Computed values

[r2SCAN meta-GGA] MnTe (manganese telluride) [I-4m2, #119], external pressure of 6 GPa: magnetic moment per atom = 0.00 Bohr magnetons per atom
[GGA-PBEsol] Fe3Co2Ni [P-3m1]: magnetic moment per atom = 2.06 Bohr magnetons per atom
[r2SCAN+rVV10] PtTiSe2Te2 [P-3m1, #164], external pressure of 2 GPa: magnetic moment per atom = 0.05 Bohr magnetons per atom
[DFT-LDA] rubidium manganese telluride (RbMnTe2) [I-4m2, #119], ε_biax = +1.5% in the (001) plane: magnetic moment per atom = 1.00 Bohr magnetons per atom
[r2SCAN meta-GGA] MnPtTe2 [Pmma], +1% uniaxial strain along [100] (remark: doubtful: it relaxed to a cell whose proportions differ from the given one's by over 8%): magnetic moment per atom = 1.07 Bohr magnetons per atom
[PW91] copper cadmium tin oxide (Cu2CdSnO4) [P-3m1, #164], ε_biax = +0.75% in the (0001) plane: magnetic moment per atom = 0.00 Bohr magnetons per atom
[RPBE] LaMnO3 [Pm-3m]: magnetic moment per atom = 0.73 Bohr magnetons per atom
[GGA-PBEsol] V2Nb intermetallic [P-3m1, #164], in the unit cell of Ti2Nb: magnetic moment per atom = 0.05 Bohr magnetons per atom
[PBE+D3(BJ)] vanadium tin selenide (VSn2Se6) [P-3m1, #164], shear strain of +3.38% between the [1-100] and [0001] directions: magnetic moment per atom = 0.13 Bohr magnetons per atom
[r2SCAN meta-GGA] tungsten cobalt germanide (WCoGe) [P-62m, #189]: magnetic moment per atom = 0.50 Bohr magnetons per atom
[r2SCAN meta-GGA] Fe2Sr2GeO7 [P21, #4]: magnetic moment per atom = 0.00 Bohr magnetons per atom
[r2SCAN meta-GGA] manganese nickel oxide (Mn3Ni3O8) [R-3m, #166]: magnetic moment per atom = 1.21 Bohr magnetons per atom
[optB88-vdW] molybdenum niobium titanium oxide (MoNbTi2O8) [C2/m, #12], external pressure of 2 GPa: magnetic moment per atom = 0.17 Bohr magnetons per atom
[PW91] RuCo intermetallic [P3m1, #156]: magnetic moment per atom = 0.58 Bohr magnetons per atom
[r2SCAN meta-GGA] Mn4Li12SO11 [Amm2, #38], ε_biax = +3% in the (010) plane (remark: not the ground state): magnetic moment per atom = 0.57 Bohr magnetons per atom
[HSEsol] lanthanum cobalt aluminum oxide (La2CoAlO6) [P4/mmm, #123]: magnetic moment per atom = 0.00 Bohr magnetons per atom
[DFT-LDA] YFeO3 (yttrium orthoferrite) [P63/mmc, #194], ε_biax = +4.5% in the (0001) plane (remark: not the ground state): magnetic moment per atom = 0.69 Bohr magnetons per atom
[r2SCAN meta-GGA] silver manganese molybdenum oxide (AgMnMoO4) [Imma, #74]: magnetic moment per atom = 0.86 Bohr magnetons per atom
[PBE+D3(BJ)] vanadium tungsten selenide (VWSe4) [P-6m2, #187], in the unit cell of TaWSe4: magnetic moment per atom = 0.15 Bohr magnetons per atom
[DFT-LDA] K2MoCl6 (potassium hexachloromolybdate(IV)) [Fm-3m, #225]: magnetic moment per atom = 0.22 Bohr magnetons per atom
[PBE+U] CrYTeO6 [P-31c, #163]: magnetic moment per atom = 0.33 Bohr magnetons per atom
[GGA-PBE] NdGeSi [Imma, #74], ε_biax = -1.5% in the (001) plane: magnetic moment per atom = 1.15 Bohr magnetons per atom
[PBE+D3(BJ)] MoBr3 [P63/mcm] (remark: doubtful: the k-mesh, or the interpolation on it, may be too coarse): magnetic moment per atom = 0.54 Bohr magnetons per atom
[GGA-PBE] vanadium chromium silicide (V3CrSi3) [C2/m, #12]: magnetic moment per atom = 0.00 Bohr magnetons per atom